Computed values

Compound; Space group; System; Functional; Remark; Result
In3Al4P6As; No. 8; neutral missing In atom (v_{In}) (site 3 of 3), 42-atom cell; r²SCAN; doubtful: the moment doesn't fit the electron count, so bands are partly filled on this k-mesh; "total magnetization of the cell 2 μB; largest atomic spin magnetic moment 0.454 μB"
Sr2Ag4SbAs3; No. 115; neutral missing Sr atom (v_{Sr}), 30-atom cell; OFR2; -; near-Fermi-level density of states (DOS, window half-width ≈ 0.4 eV) 0.335 states/eV per atom
LaPtPdAl2; P4/nmm; -; TM; -; near-Fermi-level density of states (DOS, window half-width ≈ 0.4 eV) 0.705 states/eV per atom
Al4PAsSb2; No. 82; neutral missing As atom (v_{As}), 40-atom cell; GGA-PBEsol; doubtful: the moment doesn't fit the electron count, so bands are partly filled on this k-mesh; "total magnetization of the cell 0.556 μB; largest atomic spin magnetic moment 0.026 μB"
C54 TiSi2; No. 70; Bi replacing Ti (Bi_{Ti}), 1 in 12; SOGGA; doubtful: it includes the strain energy of another functional's geometry; ΔE_sub 6.0 eV
Ti5IrGa2; I4/mmm; -; GGA-PBEsol; -; near-Fermi-level density of states (DOS, window half-width ≈ 0.4 eV) 0.829 states/eV per atom
La3N2S; No. 164; (11-20) facet, 7.6 Å film; r2SCAN+SOC; -; WF 2.6 eV
Ba4HfO6; No. 167; La replacing Ba (La_{Ba}) (6-fold site), 1 in 16; SevenNet-l3i5 (machine-learned potential); -; ΔE_sub -2.1 eV
GaAlN2; No. 8; neutral missing N atom (v_{N}) (site 3 of 6), 36-atom cell; r²SCAN; -; largest atomic spin magnetic moment 0.177 μB
ScAlGe; No. 129; -; r2SCAN+SOC; -; near-Fermi-level density of states (DOS, window half-width ≈ 0.4 eV) 0.468 states/eV per atom
Fe5Co; No. 123; neutral missing Fe atom (v_{Fe}) (site 1 of 3), 24-atom cell; r²SCAN; -; "near-Fermi-level density of states (DOS, window half-width ≈ 0.4 eV) 0.485 states/eV per atom; near-E_F spin polarization -36.24 %; total magnetization of the cell 57.3 μB; largest atomic spin magnetic moment 2.910 μB"
MoFeGa; P-62m; -; PBEsol+DMFT; -; "maximum dynamically screened moment of a d shell in the paramagnetic state 0.227 μB; highest instantaneous on-site magnetic moment of the d electrons 1.817 μB"